Simulation summary

Within r2SCAN meta-GGA, the Σ3 (111)[1-10] symmetric tilt grain boundary (coherent twin) in fcc Rh is found to have a minimum Rh-Rh distance of 2.68 angstrom.